{"formula": "AsSCl", "sg": "P-1", "xc": "AFQMC", "cohesive energy of the solid [eV/atom]": 2.891}